- CoSi (P213), free-standing 1.75 nm thick (100) film, 32 atomic layers, both faces Co/Si-terminated and cut 1.32 Å above the next Co/Si layer, 300 K, current along the less conductive in-plane <100> axis: PBEsol on rescaled r²SCAN geometries (remark: not checked against measurements; functionals differ widely on its moments) ballistic conductance normalised to width 4.53 G₀/nm, Sharvin conductance per unit area 0.200 ×10¹⁵ S/m², ballistic conductance per area normalized to the bulk value 2.64, conductivity relative to bulk at the same constant relaxation time 2.29, majority-spin ballistic conductance fraction G_maj/(G_maj + G_min) 49 %
- decomposition of surface-bound B2 to 2 surface-bound boron atoms on the Ru(101̄5) facet: harmonic transition-state theory on optB88-vdW//rev-vdW-DF2 (remark: the same calculation in rev-vdW-DF2 missed its lab check on barriers) log10 of the forward rate coefficient in s⁻¹ at 200 °C 8.4, log10 of the forward rate coefficient in s⁻¹ at 300 °C 9.3, log10 of the forward rate coefficient in s⁻¹ at 400 °C 9.9, log10 of the reverse rate constant in s⁻¹ at 300 °C, per site at unit coverages 2.4
- W (Im-3m), free-standing 0.63 nm thick (100) film, 4 atomic layers, 300 K, current along [001]: PBEsol + non-self-consistent spin-orbit coupling on rescaled r²SCAN geometries (remark: not checked against measurements; functionals differ widely on its moments) Sharvin conductance per unit width with EF shifted by -0.2 eV 5.65 G₀/nm, Sharvin conductance per unit width with EF shifted by -0.1 eV 6.04 G₀/nm, Sharvin conductance per unit width with EF shifted by +0.1 eV 7.10 G₀/nm, Sharvin conductance per unit width with EF shifted by +0.2 eV 6.90 G₀/nm
- the aqueous cleavage of the Sn-O bond of Sn(OH)3-OSn(OH)3 (a cluster model of SnO2) by HF, 2 further explicit waters, etchant at 1 mol/L, a path on which the metal first binds the new group: PBE0-D3(BJ)/SMD//B3LYP-D4 (remark: this method missed its lab check; the change with temperature is unreliable; the metal has fewer neighbors than in many solids, so may react far more easily than its film; the metal may hold too few waters; ωB97M-V's barriers on metals are below measured ones; forms with a further bridge, which can be much lower, were left out) log10 of the per-bond transition state theory rate in s⁻¹ at 80 °C in 1 M etchant 6.9
- substitutional N on the O site in amorphous In-Zn-O (In:Zn = 1:2), O site, originally CN = 4 with r(O–In) = 2.11, 2.13, 2.26, 2.32 Å: HSE06 (relaxed in HSE06) (remark: a learned potential made the glass; not checked against measurements, and a related check on crystals missed; one site in one model; includes a lasting rearrangement of the glass) effective correlation energy U_eff -1.19 eV
- Al-terminated RuAl(100) surface with one Al atom at 5.8 Å depth replaced by As: BEEF-vdW on rescaled rev-vdW-DF2 geometries (remark: the same calculation in rev-vdW-DF2 missed its lab check on pure metals) ΔE_sub (As from AsH₃(g) − 3/2 H₂(g), Al to Al(s)) -0.01 eV
- Re at the coincidence interface of Cu(111) with β-Si3N4(0001), substituting on the most open Cu site, one solute atom per 0.50 nm², matched at 9:1 surface cells, rotated by 0°, Si3N4 strained by -0.3% and -0.3%: r²SCAN (remark: not checked against measurements; an idealized interface, with no sites tried inside the Si3N4) dopant or impurity segregation energy, bulk Cu substitutional site as zero (negative if trapped) 0.54 eV
- Mo, complex of a Mo vacancy and a substitutional Ta impurity, lowest-energy structure on the migration pathway: PBEsol (remark: a rival form or path lies close; this method missed its lab check) Ω_rel -3.8 Å³
- initially bare Al(111), after adsorbing 7.3 N per nm², 0.83 nm² cell: RPBE//r²SCAN+rVV10 (remark: a rebuilt layer, which a real surface needn't reach; r2SCAN+rVV10 missed its lab check on level shifts) work function 3.94 eV, Δφ vs. the unmodified surface -0.08 eV
- process RuH₂F(g) + e⁻ → RuHF(g) + H⁺(g) + 2e⁻: ωB97M-V//ωB97X-D3(BJ) (remark: not checked against measurements; a species has a lower, rearranged form; a ground state's spin is unsure) thermochemical threshold at 0 K 15.90 eV
- one N atom replacing one O atom in amorphous In-Ga-Zn oxide (In:Ga:Zn atomic ratio 2:3:1), O site originally coordinated by two Ga (1.84, 1.85 Å) and one In (2.16 Å), Fermi level at the CBM, referenced to ½N₂ and ½O₂: DD-PBE0 (remark: a learned potential made the glass; not checked against measurements, and a related check on crystals missed; a single hole may be bound too weakly; one site in one model) formation energy at charge 0 4.63 eV
- gaseous MnI(CO)3, name: tricarbonyliodomanganese: B2GP-PLYP-D3(BJ)//ωB97X-D3(BJ) (remark: not checked against measurements; a ground state's spin is unsure) adiabatic ionisation energy 7.66 eV
- tetragonal BaTiO₃ with a 180° domain wall parallel to (110), under -2.5% biaxial strain in the plane normal to the polar axis: r²SCAN (remark: the same calculation in r2SCAN+rVV10 missed its lab check) domain wall width 2ξ from a tanh fit 3.0 Å
- amorphous Al₂O₃ with 7.2 OH/nm², reaction O-H* + Mo(PhEt)2 → O-Mo(PhEt)(PhEt·H)* (Mo(PhEt)2 = bis(ethylbenzene)molybdenum) at a full inhibitor layer of ethanol (bound by EtOH + OH* → C2H5O* + H2O; 5.4 per nm²), 1.11 nm² supercell: r²SCAN+rVV10 (remark: not checked against measurements; a spectator ligand has slipped on or left its metal; from a constrained structure, not a true saddle; one patch of a glass that a learned potential made; the slab has a lower form) transition-state energy relative to the separated reactants 2.64 eV, ΔETS, inhibited minus uninhibited surface, each at its best site 2.37 eV
- TaBr₄/ε-TaN(101̄1) (N-terminated surface): r²SCAN+rVV10//rev-vdW-DF2 (remark: the same calculation in rev-vdW-DF2 missed its lab check; some starts fell apart, so it may be short-lived) adsorption energy (negative values indicate binding) -5.73 eV, reaction energy of formation from solid tantalum, gaseous HBr and gaseous H₂ -8.38 eV
- *CNC(CH₃)NCHO → *CNC(CH₃)NCO + *H over Ir(111): optB88-vdW//rev-vdW-DF2 (remark: the same calculation in rev-vdW-DF2 missed its lab check) activation barrier relative to the adsorbed reactant 0.78 eV